Within r2SCAN0, Al_In× (site 4 of 4) in AlIn4ScN6 (space group C2) (supercell of 36 atoms) is found to have a theoretical maximum gap around the Fermi energy of 3.031 eV and a theoretical E_LUMO − E_HOMO of 3.031 eV.